Computed values

- Co₂Ni₃Si₁₀ [No. 139], Sb_Si (site 3 of 3), 10% Sb-doped: r²SCAN density of states within about 0.4 eV of the Fermi level 0.268 states/eV per atom
- Zr8Ga4CN3 [P-3m1], neutral C interstitial, 48-atom cell: r²SCAN+D3(BJ) density of states within about 0.4 eV of the Fermi level 0.362 states/eV per atom
- Ni₂Ge [No. 189], neutral Ge_Ni (13-fold site), 27-atom cell, Ge-rich growth conditions: r²SCAN+rVV10+SOC defect formation energy 1.04 eV
- CuGa₂AsTe₂ [No. 119]: PET-MAD-S 1.6 (machine-learned potential) volume 25.9 Å³ per atom
- (001)-oriented CrAl₈ surface [No. 139], 3.9 Å thin film: r²SCAN+SOC surface energy 1.27 J/m²
- TiNb3Ga2, (010) film, about 13 Å thick (on the ordered crystal's own axes): HSE work function 4.34 eV
- RhCoZnSn [F-43m], (110) surface, 6.4 Å film: r²SCAN (remark: doubtful) net moment 0.40 μB per atom
- LiNbO3-type ZnSnO₃, Si_Sn, 1 out of 8: evGW@r²SCAN calculated widest gap near the Fermi level 3.690 eV, calculated gap between filled and empty levels 3.690 eV [observed: undoped ZnSnO3 (R3c): band gap = 3.4 eV]
- Sc₃Zr [No. 187], Nb_Zr, 1 out of 9: GGA-PBEsol substitution energy 0.52 eV
- Nb₂Mo₂AlC₃ [No. 194]: optB88-vdW density of states within about 0.4 eV of the Fermi level 0.494 states/eV per atom
- IrIn₅ [No. 140]: r²SCAN density of states within about 0.4 eV of the Fermi level 0.344 states/eV per atom
- high-temperature hexagonal BaAl₂O₄: LDA (remark: doubtful: it includes the strain energy of another functional's geometry) energy of formation -3.41 eV per atom [observed: BaAl2O4 (P63): formation enthalpy = -3.444 eV/atom]
- Ni₃Cu₃Al₂ [No. 160], neutral Vac_Al (8-fold site), simulation box of 32 atoms: MS-PBEl density of states within about 0.4 eV of the Fermi level 0.580 states/eV per atom
- Pd₇Ag [No. 225]: mBEEF density of states within about 0.4 eV of the Fermi level 1.306 states/eV per atom
- (10-10)-oriented BaNiGe₂ surface [No. 166], 11.7 Å thin film: r²SCAN surface energy 0.87 J/m²
- TiBr₂I [No. 40]: LDA density of states within about 0.4 eV of the Fermi level 1.228 states/eV per atom, largest spin moment on one atom 0.001 μB
- Rh2Ag3AuZn6 [I4mm]: GGA-PBEsol energy of formation -0.23 eV per atom
- ZrNi2Si6 [Immm]: HSE density of states within about 0.4 eV of the Fermi level 0.310 states/eV per atom
- CoNi₄Cu₃ [No. 10], neutral Vac_Cu (next to 2 Co, 3 Cu and 7 Ni), simulation box of 32 atoms: r²SCAN density of states within about 0.4 eV of the Fermi level 1.023 states/eV per atom, spin polarisation near the Fermi level -61.71 %, net spin moment of the cell 16.16 μB, largest spin moment on one atom 2.099 μB
- (110)-oriented RuNi₄Ga₅ surface [No. 123], 6.2 Å thin film: r²SCAN+rVV10 work function 4.88 eV
- LaRhAl₄Si₂ [No. 123], Sn_Al, 1 out of 16: HSE density of states within about 0.4 eV of the Fermi level 0.235 states/eV per atom
- TaSn2 [I4/mcm], neutral Ta vacancy, 24-atom cell: HSE density of states within about 0.4 eV of the Fermi level 0.473 states/eV per atom
- YRuZn₂ [No. 139], neutral Vac_Ru, simulation box of 32 atoms: optPBE-vdW density of states within about 0.4 eV of the Fermi level 0.414 states/eV per atom
- ordered AlP₀.₂₅As₀.₂₅Sb₀.₅ [No. 38], Cd_Al (next to 2 As and 2 Sb), 1 out of 24: r²SCAN lattice constant a 4.160 Å, lattice constant b 8.253 Å, lattice constant c 11.88 Å, mean distance from the doped site to its 4 nearest neighbours 2.682 Å, change in volume per atom 0.591 %
- Sr₂CdBiSb [No. 36]: r²SCAN energy of formation -0.96 eV per atom
- Sc₂AuGa₃ [No. 156]: AM05 calculated band gap 0.00 eV
- CdI2-type HfTe₂, Ru_Hf, 1 out of 9: HSE density of states within about 0.4 eV of the Fermi level 0.246 states/eV per atom
- beta-Ti3Au [Pm-3n], Pb substituting for Ti, 1 in 24: r²SCAN+SOC substitution energy 1.36 eV
- La₂Ir₂Al₃ [No. 12]: vdW-DF3-opt1 density of states within about 0.4 eV of the Fermi level 0.611 states/eV per atom
- Y₃C [No. 71]: LDA density of states within about 0.4 eV of the Fermi level 1.196 states/eV per atom
- RbKBi2O4 [C2], (100) surface, 13.1 Å film: HSE calculated band gap 3.10 eV
- Fe₂PtNi [No. 139]: r²SCAN energy of formation -0.24 eV per atom